DFT results

Zn4Se3S (space group P-43m) by SevenNet-0 (machine-learned potential) → modulus of rigidity (Hill average) 23.74 GPa, Hill-averaged Young's modulus 63.05 GPa, elastic stiffness c11 80.07 GPa, elastic stiffness c12 51.61 GPa, elastic stiffness c44 33.45 GPa, isotropic Poisson ratio (VRH) 0.328